Calculations on Y2Mn2O7 in Fd-3m (at 600 K) with r2SCAN+U yield an upper cut-off frequency enclosing 50% of the integrated spectral thermal conductivity κ(ω) of 70 cm^-1 and an upper cut-off frequency enclosing 90% of the integrated spectral thermal conductivity κ(ω) of 323 cm^-1. With r2SCAN+U, we obtain for CoF2 in P42/mnm (at 600 K) a phonon frequency below which 50% of the heat is carried for a grain size of 100 nm of 103 cm^-1 and a phonon frequency below which 90% of the heat is carried for a grain size of 100 nm of 246 cm^-1. With r2SCAN and HSE06, we obtain for CaCu3O4 in Cmmm a clamped-ion dielectric permittivity ε(∞) of 4.64, a lattice contribution to the static dielectric constant of 5.86, a refractive index (RI) of 2.15, a birefringence δ of 0.522, a normal-incidence reflectance below the band gap of 0.134 and an electronic polarizability αe of 12.6 Å³ per formula unit. With r2SCAN and r2SCAN+rVV10, we obtain for LiSnN3H6 in P21/c, no. 14 a highest LO frequency of the IR-active modes of 3559 cm^-1.